Computed values

Task: estimate the Boltzmann equation in the hybrid HSE06 result for Na2CrF4 (P21/c).
Answer: mean ratio of phonon linewidth to phonon frequency at 300 K from the Boltzmann equation with HSE06 force constants 8.93 %

Task: estimate the Boltzmann equation in the hybrid HSE06 result for La2MnTiO6 (P21/c) (temperature: 300).
Answer: mean ratio of phonon linewidth to phonon frequency at 300 K from the Boltzmann equation with HSE06 force constants 3.90 % and wave-like tunneling fraction of κ_L at 300 K from the Boltzmann transport equation with HSE06 15.00 %

Q: What does Boltzmann equation in the hybrid HSE06 give for monoclinic Cu₂CoSiO₅ (C2/m) (temperature: 300)?
A: The mean ratio of phonon linewidth to phonon frequency at 300 K from the Boltzmann equation with HSE06 force constants is 4.87 % and the wave-like tunneling fraction of κ_L at 300 K from the Boltzmann transport equation with HSE06 is 17.15 %.

Q: What does Boltzmann equation in the hybrid HSE06 give for monoclinic Mg(ClO₄)₂ (P2₁/c)?
A: The mean ratio of phonon linewidth to phonon frequency at 300 K from the Boltzmann equation with HSE06 force constants is 21.82 %.

Q: What does Boltzmann equation in the hybrid HSE06 give for monoclinic BiMnO₃ (C2/c) (temperature: 300)?
A: The mean ratio of phonon linewidth to phonon frequency at 300 K from the Boltzmann equation with HSE06 force constants is 3.42 % and the wave-like tunneling fraction of κ_L at 300 K from the Boltzmann transport equation with HSE06 is 21.78 %.

Q: What does Boltzmann equation in the hybrid HSE06+D3 give for trigonal CdIn₂Se₄ (P3̄m1) (temperature: 300)?
A: The mean ratio of phonon linewidth to phonon frequency at 300 K from the Boltzmann equation with HSE06 force constants is 8.35 %.

Q: What does Boltzmann equation in the hybrid HSE06 give for hexagonal SrSb (P6̄2m) (temperature: 300)?
A: The mean ratio of phonon linewidth to phonon frequency at 300 K from the Boltzmann equation with HSE06 force constants is 1.54 % and the wave-like tunneling fraction of κ_L at 300 K from the Boltzmann transport equation with HSE06 is 6.54 %.

Q: What does Boltzmann equation in the hybrid HSE06+D3 give for trigonal V₃SCl₇ (P3m1) (temperature: 300)?
A: The mean ratio of phonon linewidth to phonon frequency at 300 K from the Boltzmann equation with HSE06 force constants is 1.45 % and the wave-like tunneling fraction of κ_L at 300 K from the Boltzmann transport equation with HSE06 is 4.56 %.